| Crystal | System | Theory | Remark | Result |
|---|---|---|---|---|
| the reaction Ir(EtCp)(cod)* → Ir(cyclo[C(CHCH3)CHCHCHCH])(cod)* + H* on Ir(211) precovered with 7.7 NH per nm² | 1.82 nm² cell, cod: 1,5-cyclooctadiene | RPBE//rev-vdW-DF2 | an adsorbed state may be short-lived; the reactant is unbound in this method, so this means little | activation barrier from the adsorbed reactant 1.61 eV |
| reaction Mo(CH3C(CH2)(CH3)N)((CH3)3CN)* → Mo((CH3)3CN)* + CH3C(CH2)(CH3)N* on Si-terminated Mo5Si3(110) | - | RPBE//rev-vdW-DF2 | - | activation barrier from the adsorbed reactant 1.24 eV |
| the reaction CH2CHNCCH2* → CH2CNCCH2* + H* on Co/Si-terminated CoSi2(110) | - | optB88-vdW//rev-vdW-DF2 | the same calculation in rev-vdW-DF2 missed its lab check; the surface itself rearranges | activation barrier from the adsorbed reactant 0.96 eV |
| MoO2Cl2* → MoO2Cl* + Cl* on the Si-terminated tetragonal MoSi2(112) surface with 6.5 CH3/nm² preadsorbed | surface cell area 1.24 nm² | r²SCAN+rVV10//rev-vdW-DF2 | the same calculation in rev-vdW-DF2 missed its lab check on clean surfaces' barriers; the surface itself rearranges; the layer rearranges into a higher form than its reference, and a lower one may exist; it may split as it lands; the layer has a lower arrangement that the search missed; may include a further rebuilding of the surface | activation barrier from the adsorbed reactant 0.20 eV |
| surface reaction BH2OC(CH3)(CHC(CH3)(O))_ads → acac_ads + BH2_ads on Mo(111) | acac: acetylacetonate | optB88-vdW//rev-vdW-DF2 | the same calculation in rev-vdW-DF2 missed its lab check; a lower, chelated state may have been missed | activation barrier from the adsorbed reactant 0.24 eV |
| reaction Co(Me-amd)2* → Co(Me-amd)* + Me-amd* on Co(0001) | Me-amd: N,N'-dimethylacetamidinate | optB88-vdW//rev-vdW-DF2 | the same calculation in rev-vdW-DF2 missed its lab check | activation barrier from the adsorbed reactant 0.94 eV; energy of the transition state relative to the gas-phase reactant -2.48 eV |
| dissociation of surface-bound AlH(N(CH3)2)2 into surface-bound AlH(N(CH3)2) and N(CH3)2 on Al/Ru-terminated RuAl(110) | - | rev-vdW-DF2 | this method missed its lab check | activation barrier from the adsorbed reactant 0.60 eV; energy of the transition state relative to the gas-phase reactant -2.88 eV |
| elementary step HCOOH* → HCOO* + H* on the Ru(0001) surface precovered by 1.3 chd nm⁻² | 1.59 nm² cell, chd: 1,3-cyclohexadiene | rev-vdW-DF2 | this method missed its lab check on clean surfaces' barriers; the search may have missed a lower arrangement of the layer | activation barrier from the adsorbed reactant 0.16 eV; reverse activation barrier from the separately adsorbed products 1.36 eV |
| reaction Si(CH3)(N(CH3)2)* → SiN(CH3)2* + CH3* on W(110) | - | optB88-vdW//rev-vdW-DF2 | the same calculation in rev-vdW-DF2 missed its lab check | activation barrier from the adsorbed reactant 1.06 eV |
| surface reaction EtCpH(ads) → EtCp(ads) + H(ads) on Rh(100) | EtCpH: 1-ethylcyclopentadiene | rev-vdW-DF2 | this method missed its lab check | activation barrier from the adsorbed reactant 0.13 eV; energy of the transition state relative to the gas-phase reactant -2.54 eV |
| the reaction HCO* → CH* + O* on Al/Cu-terminated η2-CuAl(001) (axes b < c < a) | - | optB88-vdW//rev-vdW-DF2 | the same calculation in rev-vdW-DF2 missed its lab check | activation barrier from the adsorbed reactant 0.54 eV |
| Si2H6* dissociation into SiH3SiH2* and H* on the Si-terminated (112) surface of tetragonal WSi2 with 6.4 preadsorbed Br atoms per nm² | surface cell area 1.24 nm² | r²SCAN+rVV10//rev-vdW-DF2 | the same calculation in rev-vdW-DF2 missed its lab check on clean surfaces' barriers; the surface itself rearranges; the layer has a lower arrangement that the search missed; the saddle has no imaginary mode on a rigid slab; the saddle is mainly another motion than the bond's breaking | activation barrier from the adsorbed reactant 1.00 eV |
| elementary step SiH3Cl* → SiH2Cl* + H* on δ-phase Ni2Si(100) in the b < a < c axis setting (Ni termination) with Si pre-adsorbed at 13.4 per nm² | surface cell area 1.05 nm² | rev-vdW-DF2 | this method missed its lab check on clean surfaces' barriers; the surface itself rearranges | activation barrier from the adsorbed reactant 0.55 eV; reverse activation barrier from the separately adsorbed products 1.87 eV; energy of the transition state relative to the gas-phase reactant 0.17 eV |
| AlI3* → AlI2* + I* on Cl-precovered Al/Sc-terminated Al3Sc(111) (8.6 Cl/nm²) | surface cell area 1.16 nm² | optB88-vdW//rev-vdW-DF2 | the same calculation in rev-vdW-DF2 missed its lab check on clean surfaces' barriers; the saddle has no imaginary mode on a rigid slab | activation barrier from the adsorbed reactant 1.03 eV |
| reaction Al(dmap)* → Al* + dmap* on Al-terminated Ni2Al3(10-11) | dmap: 1-dimethylamino-2-propoxide | RPBE//rev-vdW-DF2 | DFT didn't follow the whole path | activation barrier from the adsorbed reactant 0.73 eV |
| reaction Ti(N(CH3)2)3(Cp)* → Ti(N(CH3)2)2(Cp)* + N(CH3)2* on Si-terminated C54-TiSi2(111) precovered with 2.8 (Cp) per nm² | surface cell area 1.82 nm² | optB88-vdW//rev-vdW-DF2 | the same calculation in rev-vdW-DF2 missed its lab check on clean surfaces' barriers | activation barrier from the adsorbed reactant 1.33 eV; energy of the transition state relative to the gas-phase reactant 0.38 eV |